Simulation summary

Q: What does ωB97M(2)//PBE0-D3(BJ) give for the gas-phase reaction InH2(NHtBu) → InH2(NH2) + Me2C=CH2 (remark: not checked against measurements)?
A: The one-step enthalpic barrier at 298 K is 289.5 kJ/mol.

Task: estimate the HSE06-D3(BJ)//r2SCAN+rVV10 result for the reaction N-H* + Hf(NEtMe)4 → N-Hf(NEtMe)3* + HNEtMe (first ligand exchange) on β-Si3N4(0001) with 6.0 surface NH2 and 6.0 surface NH species per square nanometre (lateral cell area of 1.50 nm²) (remark: not checked against measurements).
Answer: E_ads of the unreacted molecule (negative = bound) -1.04 eV, E(separated products) − E(separated reactants) -0.78 eV, reaction energy ΔE, separated reactants → separated products, at the most favorable site found -0.83 eV and reaction energy to the adsorbed product state, referenced to the separated reactants, before desorption -0.55 eV

Q: What does harmonic transition-state theory on rev-vdW-DF2 give for the surface reaction SiClI2_ads → SiClI_ads + I_ads on C54-type TiSi2(131) terminated by both Si and Ti atoms (axis convention a < b < c) (remark: this method missed its lab check on barriers)?
A: The log10 of the forward rate constant in s⁻¹ at 200 °C is 12.1, the log10 of the forward rate constant in s⁻¹ at 300 °C is 12.2, the log10 of the forward rate constant in s⁻¹ at 400 °C is 12.2 and the log10(k_rev/s⁻¹) at 300 °C, per site at unit coverages is 2.9.

Task: estimate the r²SCAN result for an O atom (bonded to 2 In and 2 Ga; 3.20 Å from the defect) at an O vacancy holding one H (charge +1; as H on metal; the missing O was bonded to 2 In and 1 Zn; nearest metals In at 2.1 Å, In at 2.1 Å, Zn at 2.7 Å, Zn at 3.6 Å and Zn at 3.6 Å) in InGaZnO4 (amorphous, low density, 5.53 g/cm³) (remark: such values missed their lab check; a learned potential made the glass).
Answer: C_Q(¹⁷O) 1.60 MHz and quadrupole asymmetry parameter η 0.53

Q: What does r2SCAN+rVV10 give for an inhibitor layer of (dimethylamino)trimethylsilane (bound by SiMe3(NMe2) → SiC3H9* + C2H6N*) on (2×1)-O/W(110) with 1/2 ML of O at 3-fold sites (1.70 nm² periodic slab, molecular surface concentration 0.6 nm⁻²) (remark: sensitive to the site)?
A: The covered area fraction (van der Waals spheres) is 0.32, the largest opening diameter is 8.6 Å and the mean molecular height above the surface, measured to the topmost atom is 3.8 Å.

Q: What does r²SCAN give for an interstitial phosphorus atom (P_i) in Ru-Al compound RuAl [Pm-3m, #221] (lowest-energy site, P coordinated by 2 Al and 4 Ru, relative to gas-phase P2) (remark: not checked against measurements)?
A: The energy of solution ΔE_sol (ZPE not included) is 1.83 eV and the heat of solution with zero-point correction is 1.90 eV.

Task: estimate the r2SCAN ΔSCF result for an O atom (bonded to 1 W at 2.00 Å and 3 Zr at 2.12 to 2.44 Å; 1.9 Å into the orthorhombic Hf0.5Zr0.5O2 from the electrode's outer plane that the polarization points away from) in a stack of orthorhombic Hf0.5Zr0.5O2 sandwiched between W(001) electrodes (remark: atoms' shifts narrowly missed their lab check; one small model of the interface; the oxide's binding energies are probably too high).
Answer: O 1s binding energy relative to the Fermi level, calibrated to one measured line 530.76 eV

Task: estimate the optB88-vdW//rev-vdW-DF2 result for the NH2/ScSi(010) adlayer (Sc/Si-terminated substrate, cell axes c < a < b) (lateral cell area: 1.16 nm²) (remark: not checked against measurements; the surface itself rearranges).
Answer: average formation energy per adsorbate at a coverage of 8.6 nm⁻², relative to gas-phase NH3 and H2 -1.11 eV and average formation energy per adsorbate at a coverage of 10.3 nm⁻², relative to gas-phase NH3 and H2 -0.99 eV